DFT results

Calculations on the reaction Zn-O + HF → Zn-F + H-O of one molecule with one Zn-O bond in a-InGaZnO4 (search over bonds of this kind, lowest result) with r²SCAN+rVV10 (remark: this method missed its lab check on reaction energies; a learned potential made the glass; the search is unsure in glasses with a metal; includes a lasting rearrangement of the glass) yield a reaction energy relative to the gas-phase molecule and the pristine glass (negative = exothermic) of -1.39 eV.
With optB88-vdW//rev-vdW-DF2, we obtain for splitting of SiHCH3* into co-products CH3* and SiH* on the (0001) face of ruthenium (remark: not checked against measurements; a bond is so stretched that an adsorbate may be little more than its pieces) a ΔE_rxn (species adsorbed separately) of 0.46 eV.
With optB88-vdW//rev-vdW-DF2, we obtain for splitting of CH3C(CH2)O* into co-products CH3CO* and CH2* on the (110) face of molybdenum (remark: not checked against measurements) a ΔE_rxn (species adsorbed separately) of -0.15 eV.
With RPBE//r²SCAN+rVV10, we obtain for the reaction Mo(CO)5* + H2 → MoH(CO)5* + H* (with that H on an atom that held the fragment) on TiN(111), with a full layer of O in the places of the next N, and H on one O in three, carrying the product of Mo(CO)6 → Mo(CO)5* + CO (0.93 nm² cell) (remark: not checked against measurements; other bonds change too; the precursor's own reaction is doubtful) a reaction energy from the separated reactants to the adsorbed products of 0.31 eV.
With optB88-vdW//rev-vdW-DF2, we obtain for the reaction SiCl3OH* → SiCl2OH* + Cl* on Si-terminated hexagonal MoSi2(10-11) (remark: not checked against measurements) a ΔE_rxn (species adsorbed separately) of -0.99 eV.
Calculations on Ni(CH2CHCH2)(CH2CHCH)* → Ni(CH2CHCH2)* + CH2CHCH* on Al/Ni-terminated NiAl(110) with r²SCAN+rVV10//rev-vdW-DF2 (remark: this method puts whole depositions too far uphill) yield a ΔE_rxn (species adsorbed separately) of 0.20 eV.
Calculations on the etch step (*N)2SiF2 + HCOOH(g) → (*N)SiF2(OCHO) + *NH (HCOOH breaking the Si-N back bond; once the site has reacted with 1 HF; the site also has a dative bond to *NH2) on β-Si3N4(0001) surface with 6.0 NH2 groups and 6.0 NH groups per nm² (computational cell spanning 1.50 nm² in the surface plane) with r²SCAN+rVV10 (remark: not checked against measurements; other bonds change too) yield a reaction energy from separated reactants to product of -0.85 eV and a ΔEr for the best of the sites examined (separated reactants to product) of -1.10 eV.
With RPBE//rev-vdW-DF2, we obtain for the surface reaction cyclo[CCHCH(O)CHCHCH](a) → CHCHCHCCHCHO(a) on the Ir(111) facet (remark: not checked against measurements) a ΔE_rxn (species adsorbed separately) of -0.56 eV.